{"formula": "CScY2Zn", "sg": "P4/mmm, no. 123", "xc": "r2SCAN+SOC", "ΔEf [eV per atom]": -0.5}
{"formula": "TiZrSn2P2", "sg": "P4mm", "xc": "r²SCAN", "ΔEf [eV per atom]": -0.4}
{"formula": "CdGa3Mg2Sc6", "sg": "Cmmm, no. 65", "xc": "HSE", "ΔEf [eV per atom]": -0.4}
{"formula": "GaN4Sc2Y", "sg": "Cmmm, no. 65", "xc": "r²SCAN", "ΔEf [eV per atom]": -1.6}